Calculated properties

cubic UNi4Zn (F-43m)
functional: r²SCAN+SOC
density of states within about 0.4 eV of the Fermi level: 1.207 states/eV per atom

La4SnPTe2 (P2/m), neutral Sn-on-La antisite (next to 1 P, 2 Sn and 3 Te), 32-atom cell
functional: PBEsol
density of states within about 0.4 eV of the Fermi level: 0.365 states/eV per atom

trigonal TaTi2C3 (P-3m1), B_C center (next to 3 Ta and 3 Ti), 1 in 12
functional: PBEsol
density of states within about 0.4 eV of the Fermi level: 0.248 states/eV per atom

Cr3C2 (Cmcm), Mo substituting for Cr (site 2 of 2), 1 in 18
functional: v2-sregTM
density of states within about 0.4 eV of the Fermi level: 0.780 states/eV per atom

AlB2-type magnesium diboride
functional: HSE06
density of states within about 0.4 eV of the Fermi level: 0.172 states/eV per atom

triclinic MnFeCo3Ni2Pd (P-1)
functional: PBEsol
density of states within about 0.4 eV of the Fermi level: 1.171 states/eV per atom
spin polarisation near the Fermi level: -19.16 %
largest spin moment on one atom: 2.839 μB
energy of mixing from MnFeCo3Ni3 and MnFeCo3Pd3 in the C2/m structure: 26.54 meV/atom

orthorhombic Sc3Cu2Ga3 (Cmcm), Sn_Ga center (10-fold site), 1 in 18
functional: LDA
density of states within about 0.4 eV of the Fermi level: 0.683 states/eV per atom

cubic PdCuZn2 (Fm-3m), Zn_Cu^0 center, 32-atom cell
functional: HSE06
density of states within about 0.4 eV of the Fermi level: 0.240 states/eV per atom

tetragonal Ta2NiPtSi2 (P-4m2)
functional: mBEEF
density of states within about 0.4 eV of the Fermi level: 0.834 states/eV per atom

NiAs-type titanium monoselenide, Te_Se center, 1 in 18
functional: r2SCAN
remark: doubtful: the average over energy may be far from the value at the Fermi level itself, and can even change the other way
density of states within about 0.4 eV of the Fermi level: 0.693 states/eV per atom

cubic Ti3Te (Pm-3n), B_i^0 center, 32-atom cell
functional: PBEsol
density of states within about 0.4 eV of the Fermi level: 1.193 states/eV per atom

monoclinic Ba2CaIn2Sb4 (C2/m), Ba_Ca^0 center, 36-atom cell
functional: r2SCAN
density of states within about 0.4 eV of the Fermi level: 0.217 states/eV per atom

orthorhombic La2Te5 (Cmcm), V_Te^0 center (site 2 of 5), 28-atom cell
functional: r²SCAN+SOC
density of states within about 0.4 eV of the Fermi level: 0.287 states/eV per atom

orthorhombic Cu3BiS4 (Pmn21), Sb_Bi center, 1 in 4
functional: PBEsol
density of states within about 0.4 eV of the Fermi level: 0.567 states/eV per atom

tetragonal Mg2MoPd9 (P4/mmm), In_Mg center, 1 in 8
functional: HSE06
density of states within about 0.4 eV of the Fermi level: 0.424 states/eV per atom

monoclinic Mg3Ag2Ga9 (C2/m), Pb_Ag center, 1 in 4
functional: HSE06
density of states within about 0.4 eV of the Fermi level: 0.299 states/eV per atom